First-principles data

crystal & case & functional & remark & energetically favored charge state with the Fermi level at the top of the valence band of amorphous InGaZn₄O₇ [e] & equilibrium charge state at EF = EC in a-InGaZn₄O₇ [e] \\
\hline
F_i point defect near the interface of a-Al₂O₃ on a-InGaZn₄O₇ & at a depth of 0.1 Å in amorphous Al₂O₃ from interface 1, bonded to 1 Al + 1 Zn for q = +1 and to 2 Al for q = -1 & HISS & one site in one model; shallow levels aren't counted; includes a wider rearrangement of the stack; the defect moves or rebonds away from this site & 1 & -1 \\
W_Zn with added H near the a-HfO₂/a-InGaZn₄O₇ interface & at a depth of 2.7 Å in amorphous InGaZn₄O₇ from interface 1 & TASK & one site in one model; shallow levels aren't counted; includes a wider rearrangement of the stack; its depth differs with its charge & 5 & 2 \\